Computed values

W (Pm-3n, no. 223) by GGA-PBEsol (remark: doubtful: the average over energy may be far from the value at the Fermi level itself, and can even change the other way) → density of states within about 0.4 eV of the Fermi energy 0.428 states/eV per atom
Ga3NAsSb (Imm2, no. 44), (0 1 0) face, 3.9 Å thick by r²SCAN (remark: doubtful) → work function Φ 4.09 eV